Ti2ZrMoTe8 (P2/m) was studied in rVV10 (remark: not the ground state), where its net spin moment equals 0.13 μB per atom.
Within HSE06, a phosphorus dopant on an oxygen site (P_O) in CaLa2O4 (Fd-3m) (1/16 substitution) is found to have an average nearest-neighbor distance at the 4-coordinate dopant site of 2.988 Å and an atomic volume change ΔΩ/Ω0 of 2.854 %.